PbTbCuSe3 (Pnma) / r2SCAN (remark: 4f moments left out) / magnetic moment: 0.00 μ_B/atom
MgZn₄S₅ (magnesium zinc sulfide) (P3m1) / r2SCAN / r2SCAN phonon thermal conductivity in the a direction at 300 K from Boltzmann transport theory: 22.89 W m-1 K-1 / κL along b at 300 K (r2SCAN, phonon BTE): 22.89 W m-1 K-1 / κL,c(300 K) from DFT (r2SCAN) + phonon BTE: 13.04 W m-1 K-1 / cutoff MFP giving half of the total lattice thermal conductivity at 300 K by the BTE with the r2SCAN meta-GGA: 246.3 nm / mean κ_lat at 300 K with no phonon–isotope scattering (r2SCAN phonon BTE): 20.58 W m-1 K-1 / Γ_4ph/Γ_total of heat-carrying phonons at 300 K (r2SCAN, BTE): 11.8 %
HgGa4As4Se (Imm2) / r²SCAN+rVV10 / shear modulus G: 38 GPa / Young's modulus: 95 GPa
Y₂TeO₆ (P2₁2₁2₁) / HSE06 / calculated electronic band gap: 5.26 eV
perovskite MgGeO3 (Pnma) / r2SCAN / magnetic moment: 0.00 μ_B/atom
HgGa₂Se₃ (mercury gallium selenide) (C2/m) / r2SCAN / calculated electronic band gap: 1.34 eV
Ba₁₂In₃O₄ (barium indium oxide) (Im-3) / r²SCAN+rVV10 / density ρ: 5.19 g/cc / energy relative to competing phases: 20 meV/atom / energy of cohesion: 3.84 eV atom⁻¹ / electronic DOS g(EF): 0.55 per eV per atom
cubic perovskite BaTiO₃, (210) face / r2SCAN / surface energy per unit area: 1.09 J m⁻²
Sr-Ga compound Sr₂Ga (Pnma), (100) face / PBEsol / vacuum work function: 2.41 eV
Ru2B3 (P63/mmc), (10-11) surface / r2SCAN / surface energy per unit area: 2.93 J m⁻²
KCuO (potassium copper oxide) (I4/mmm) / BSE on r²SCAN / O K-edge XLD: 1.79 Mb / energy of the first O K-edge peak below the conduction band minimum (BSE): 0.8 eV
FeB (iron boride) (Cmcm) / r2SCAN / spectral width of the hyperbolic region: 0.00 eV / CIELAB chroma C*ab: 2 / lightness L*: 74 / a*: 2 / colour coordinate b*: 1 / smallest eigenvalue of the plasma frequency tensor: 4.92 eV